Simulation summary

## ordered Fr2KI0.5Cl2.5 [P-3m1, trigonal]
TPSS results
remark: doubtful: it includes the strain energy of another functional's geometry
ΔH_mix relative to Fr2KI3 (P-3m1) and Fr2KCl3 (P-3m1): 2.888 meV atom⁻¹